DFT results

r2SCAN+rVV10//rev-vdW-DF2 run on Ru(cyclo[CH2CHCHCHCHCH])(CO)3 adsorbed on Ru(0001) precovered with 10.1 O per nm², 1.59 nm² of surface per periodic cell (remark: the same calculation in rev-vdW-DF2 missed its lab check on clean surfaces) finished: formation energy (against Ru(s), CH4(g), H2O(g) and H2(g)) = 12.31 eV
rev-vdW-DF2 run on PF3 adsorbed on Al/Ni-terminated NiAl(110), 0.94 nm² of surface per periodic cell (remark: not checked against measurements; the surface itself rearranges; a forced packing, past saturation) finished: mean adsorption energy per adsorbate (negative if bound) (6.4 per nm²) = -0.45 eV
r2SCAN+rVV10 run on clean Al(111) surface after uptake of 7.3 I atoms/nm², simulation cell with a 0.83 nm² cross-section parallel to the surface (remark: a rebuilt layer, which a real surface needn't reach) finished: mean Bader charge before the modification (lifted surface Al bonded to 4 I of the added atoms) = 0.01 e, mean Bader charge after the modification (lifted surface Al bonded to 4 I of the added atoms) = 2.19 e
ωB97M-V//ωB97X-D3(BJ) run on anion fragmentation (Rh(CO)2(NO)⁻ → Rh(CO)2 + NO⁻, gas phase) (remark: not checked against measurements; unsure, as CCSD(T) disagrees) finished: dissociation energy at 0 K = 3.33 eV
transition-state theory on r2SCAN-D4//PBE0-D3(BJ) run on gas-phase reaction AlH2(iPr) → AlH + C3H8 (remark: not checked against measurements) finished: log10 of the high-pressure rate constant in s⁻¹ (200 °C) = -9.9, log10 of the high-pressure rate constant in s⁻¹ (300 °C) = -6.0, log10 of the high-pressure rate constant in s⁻¹ (400 °C) = -3.2
r2SCAN run on non-crystalline InGaZnO4, Ga atom (bonded to 4 O; 3.02 Å from the defect) at an O vacancy holding one H (charge -1; as H on metal; the missing O was bonded to 1 Ga and 2 Zn; nearest metals Zn at 1.9 Å, Ga at 2.0 Å, Zn at 2.1 Å, Ga at 2.6 Å and Zn at 2.9 Å) (remark: not checked against measurements; a learned potential made the glass; metals trap two of the electrons, and in HSE06 such forms are almost never as stable as charge +1; includes a lasting rearrangement of the glass; without the cell's charged background, about 0.2 eV higher per unit of positive charge; with the core hole its sign may differ) finished: initial-state Ga 1s binding-energy shift (relative to its element's mean in the defect-free film) = -0.12 eV, initial-state Ga 1s binding-energy shift (relative to the same atom without the defect) = 0.05 eV
DD-PBE0 + transition-state theory with r2SCAN prefactors run on an O vacancy in amorphous In-Ga oxide (In:Ga = 3:1), 180-atom sample no. 8 (remark: a learned potential made the glass; not checked against measurements; the highest saddle's energy is only estimated; corrected for the glass's own relaxation) finished: activation energy of the defect's diffusivity (charge +2, 100 to 400 °C) = 1.62 eV, log10 of the diffusivity's Arrhenius prefactor in cm²/s (charge +2, 100 to 400 °C) = 0.4
ωB97M-V/C-PCM//B3LYP-D4 run on aqueous cleavage of the Si-O bond of SiF3-OB(OH)3⁻ (a cluster model of borosilicate glass) by F⁻, with 3 extra explicit water molecules and 1 M etchant, via an associative route (remark: this method missed its lab check; continuum solvation is poor at so high a charge) finished: Gibbs energy of the reactant complex relative to the separated reactants (25 °C) = 33.6 kJ/mol, Gibbs energy of the first transition state relative to the separated reactants (Si-F forms, 25 °C) = 43.4 kJ/mol, Gibbs energy of the first intermediate relative to the separated reactants (adduct, 25 °C) = -7.3 kJ/mol, Gibbs energy of the second transition state relative to the separated reactants (Si-O forms, 25 °C) = 26.1 kJ/mol, Gibbs energy of the second intermediate relative to the separated reactants (adduct, 25 °C) = 12.2 kJ/mol, Gibbs energy of the third transition state relative to the separated reactants (2 H transfers, 25 °C) = 44.7 kJ/mol
harmonic transition-state theory on optB88-vdW//rev-vdW-DF2 run on step in which adsorbed CH3CC and adsorbed O react to give adsorbed CH2CC and adsorbed OH on Cu(111) (remark: the same calculation in rev-vdW-DF2 missed its lab check on barriers) finished: log10 of the forward rate constant in s⁻¹ (200 °C, per site at unit coverages) = 7.3, log10 of the forward rate constant in s⁻¹ (300 °C, per site at unit coverages) = 8.1, log10 of the forward rate constant in s⁻¹ (400 °C, per site at unit coverages) = 8.7, log10 of the backward rate constant in s⁻¹ (300 °C, per site at unit coverages) = 10.4
r2SCAN+rVV10 run on P21/c monoclinic phase of HfO2 with In dopants on 3.12% of cation sites and Nb co-dopants on 3.12%, no applied stress, one SQS realization with cell contents Hf30InNbO64 finished: mean Born effective charge of In = 3.66 e, mean Born effective charge of Hf = 5.15 e, mean Born effective charge of Nb = 6.12 e, mean Born effective charge of O = -2.57 e
rev-vdW-DF2 with HSE06 band edges run on trigonal lithium niobate, Zr substituting for Li (Zr_Li), Δμi = 0 for all elements, relative to the elemental phases (remark: not checked against measurements) finished: formation energy with Fermi level in mid gap = -4.97 eV, most stable charge with Fermi level in mid gap = 3 e
PBE0-D3(BJ)//ωB97X-D3(BJ) run on the gas-phase dissociative electron attachment e⁻ + ZrCl3(NCO) → ZrCl2(NCO) + Cl⁻ (remark: not checked against measurements) finished: thermochemical threshold energy at 0 K = 1.40 eV
rev-vdW-DF2 run on fluorine-doped penta-PdSe2 monolayer, fluorine on the selenium site, free-standing (remark: a lower bound, as the guest's own compounds aren't counted; not checked against measurements) finished: formation energy when neutral (Se-rich, with F from F2 gas) = -0.80 eV, formation energy when neutral (Pd-rich, with F from F2 gas) = -0.99 eV
r2SCAN run on amorphous InZnO_x (In/Zn = 1/5), O atom (bonded to 4 Zn at 1.92 to 2.10 Å), defect-free quenched configuration #2 (remark: such values missed their lab check; a learned potential made the glass) finished: quadrupole coupling C_Q of ¹⁷O = 0.84 MHz, field-gradient asymmetry η = 0.37
DD-PBE0 run on holes self-trapped as a peroxide in the +2 charge state in amorphous indium gallium oxide (In:Ga atomic ratio 2:1), localized within a few Å of an O site at the valence band maximum, originally coordinated by one Ga (1.94 Å) and two In (2.14, 2.14 Å), Fermi level at the CBM, referenced to the defect-free film (remark: a learned potential made the glass; not checked against measurements, and a related check on crystals missed; one site in one model) finished: formation energy (charge +2) = 3.15 eV
r2SCAN run on amorphous indium gallium zinc oxide with an atomic ratio of In:Ga:Zn = 4:1:1, O atom (bonded to 3 In; 3.89 Å from the defect) at interstitial H (charge -1; as a hydroxyl; nearest metals Zn at 2.3 Å, In at 2.5 Å, In at 2.6 Å, In at 2.6 Å and In at 2.8 Å) (remark: such values missed their lab check; a learned potential made the glass; it may ionize in a larger cell; metals trap two of the electrons, and in HSE06 such forms are almost never as stable as charge +1) finished: quadrupole coupling C_Q of ¹⁷O = -1.54 MHz, field-gradient asymmetry η = 0.52